Computed values

Task: estimate the r²SCAN+SOC result for TiVC in I-42d.
Answer: ΔH$_{f}$ -0.7 eV atom⁻¹

Q: What does AM05 give for orthorhombic Sc$_{2}$HfPt$_{3}$ in #71 (remark: doubtful: it includes the strain energy of another functional's geometry)?
A: The ΔH$_{f}$ is -1.1 eV atom⁻¹.

Q: What does GGA-PBEsol give for trigonal MgCa$_{2}$F$_{6}$ in #162?
A: The ΔH$_{f}$ is -3.7 eV atom⁻¹.

Q: What does r²SCAN give for tetragonal AgAlSnTe$_{4}$ in #82?
A: The ΔH$_{f}$ is -0.3 eV atom⁻¹.

Task: estimate the HSE result for hexagonal YMgB$_{4}$ in #191 (2/2 superlattice).
Answer: ΔH$_{f}$ -0.3 eV atom⁻¹

Task: estimate the HSE result for Heusler ScPd$_{2}$Sn in #225 (remark: doubtful: it includes the strain energy of another functional's geometry).
Answer: ΔH$_{f}$ -1.1 eV atom⁻¹

Task: estimate the r²SCAN result for tetragonal TiMoN in #129.
Answer: ΔH$_{f}$ -1.2 eV atom⁻¹

Q: What does LDA give for cubic Ti$_{6}$Ga$_{2}$O in #225?
A: The ΔH$_{f}$ is -1.0 eV atom⁻¹.

Q: What does MACE-MPA-0 (machine-learned potential) give for tetragonal Ti$_{2}$V$_{2}$Ir in #139?
A: The ΔH$_{f}$ is -0.5 eV atom⁻¹.

Task: estimate the HSE result for tetragonal LaRu$_{2}$AsP in #107 (remark: doubtful: it includes the strain energy of another functional's geometry).
Answer: ΔH$_{f}$ -1.1 eV atom⁻¹

Q: What does vdW-DF2 give for CoNi2Si3P6 in C2?
A: The ΔH$_{f}$ is -0.3 eV atom⁻¹.

Task: estimate the rev-vdW-DF2 result for rhombohedral Ti$_{2}$AlC in #166.
Answer: ΔH$_{f}$ -0.7 eV atom⁻¹

Q: What does r²SCAN give for monoclinic Ca$_{3}$SnPb$_{2}$Se$_{6}$ in #12?
A: The ΔH$_{f}$ is -1.4 eV atom⁻¹.

Task: estimate the MACE-MPA-0 (machine-learned potential) result for hexagonal ZrCu$_{2}$Al in #194.
Answer: ΔH$_{f}$ -0.3 eV atom⁻¹

Q: What does r²SCAN give for In4GaAlP2As4 in P1?
A: The ΔH$_{f}$ is -0.4 eV atom⁻¹.

Task: estimate the MACE-MPA-0 (machine-learned potential) result for tetragonal Ag$_{2}$ZnGa in #119.
Answer: ΔH$_{f}$ 0.0 eV atom⁻¹